Simulation summary

We ran DFT (r2SCAN) on Si on Sb's site next to a vacancy of Sb in zinc-blende GaSb [F-43m] (charge +2, Cs symmetry) and found that its Si–Ga separation averaged over 4 neighbours of the defect's silicon atom (64-site supercell, single-k-point sampling) is 2.419 Å and its net spin magnetic moment is 0 Bohr magnetons.